First-principles data

[PBEsol] GaAlP2 (space group R3m): softest optical mode frequency at q = 0 (negative if unstable) = 68.92 cm^-1
[PET-OMAD-S (machine-learned potential)] In2Al2PBi3 (space group R3m): softest optical mode frequency at q = 0 (negative if unstable) = 22.42 cm^-1
[vdW-DF2] InAg3Sr2 (space group Cm): mean atomic volume = 29.9 Å3/atom
[revM06] PtPdTe2O6 (space group P-1): calculated band gap E_g = 4.25 eV
[SG4] Nb4TaMo (space group P-3m1): average DOS within approximately ±0.2 eV of the Fermi level = 1.234 states/eV per atom
[TM] Sn3Pt4Ti4Si (space group P-43m): formation enthalpy = -0.82 eV/atom
[PBEsol] Mo (space group Im-3m), +0.8% biaxial strain parallel to (111): bulk resistivity at room temperature = 5.5 uOhm cm; vs expt.: unstrained Mo (Im-3m): resistivity = 5.2 μΩ cm (293 K)
[DD-PBE0] Ti3GeN4O2 (space group P1): calculated band gap E_g = 3.86 eV